Bi₂Ge₂S₅ (space group P3̄m1) by G0W0 from r2SCAN (with r2SCAN's spin-orbit coupling added) → calculated lowest direct energy gap at the G0W0 level including spin–orbit interaction 0.83 eV, calculated difference between the direct and fundamental band gaps (G0W0+SOC) 0.09 eV
bixbyite indium sesquioxide by G0W0 from r2SCAN (with r2SCAN's spin-orbit coupling added) → calculated lowest direct energy gap at the G0W0 level including spin–orbit interaction 2.90 eV, calculated difference between the direct and fundamental band gaps (G0W0+SOC) 0.00 eV
cubic potassium cesium antimonide by G0W0 from r2SCAN (with r2SCAN's spin-orbit coupling added) → calculated lowest direct energy gap at the G0W0 level including spin–orbit interaction 2.07 eV, calculated difference between the direct and fundamental band gaps (G0W0+SOC) 0.00 eV
chalcopyrite BeGeN₂ by G0W0 from r2SCAN (with r2SCAN's spin-orbit coupling added) → calculated lowest direct energy gap at the G0W0 level including spin–orbit interaction 5.06 eV, calculated difference between the direct and fundamental band gaps (G0W0+SOC) 0.06 eV
Li₂BaSnS₄ (space group I4̄2m) by G0W0 from r2SCAN (with r2SCAN's spin-orbit coupling added) → calculated lowest direct energy gap at the G0W0 level including spin–orbit interaction 4.35 eV, calculated difference between the direct and fundamental band gaps (G0W0+SOC) 0.00 eV
Rb₂SnO₂ (space group P1̄) by G0W0 from r2SCAN (with r2SCAN's spin-orbit coupling added) → calculated lowest direct energy gap at the G0W0 level including spin–orbit interaction 3.21 eV, calculated difference between the direct and fundamental band gaps (G0W0+SOC) 0.00 eV
ordered ZnTe₀.₂S₀.₈ (space group R3m) by G0W0 from r2SCAN (with r2SCAN's spin-orbit coupling added) → calculated lowest direct energy gap at the G0W0 level including spin–orbit interaction 1.28 eV, calculated difference between the direct and fundamental band gaps (G0W0+SOC) 0.00 eV
LiBa₄B₃N₆ (space group Im3̄m) by G0W0 from r2SCAN (with r2SCAN's spin-orbit coupling added) → calculated lowest direct energy gap at the G0W0 level including spin–orbit interaction 4.38 eV, calculated difference between the direct and fundamental band gaps (G0W0+SOC) 0.62 eV
ZnAlAsSe (space group R3m) by G0W0 from r2SCAN (with r2SCAN's spin-orbit coupling added) → calculated lowest direct energy gap at the G0W0 level including spin–orbit interaction 2.66 eV, calculated difference between the direct and fundamental band gaps (G0W0+SOC) 0.00 eV
Y₂Te₅O₁₃ (space group P1̄) by G0W0 from r2SCAN (with r2SCAN's spin-orbit coupling added) → calculated lowest direct energy gap at the G0W0 level including spin–orbit interaction 4.95 eV, calculated difference between the direct and fundamental band gaps (G0W0+SOC) 0.06 eV
SrGa₂Te₄ (space group Cccm) by G0W0 from r2SCAN (with r2SCAN's spin-orbit coupling added) → calculated lowest direct energy gap at the G0W0 level including spin–orbit interaction 1.57 eV, calculated difference between the direct and fundamental band gaps (G0W0+SOC) 0.34 eV
CaZrO3 (space group R3c) by G0W0 from r2SCAN (with r2SCAN's spin-orbit coupling added) → calculated lowest direct energy gap at the G0W0 level including spin–orbit interaction 6.79 eV, calculated difference between the direct and fundamental band gaps (G0W0+SOC) 0.10 eV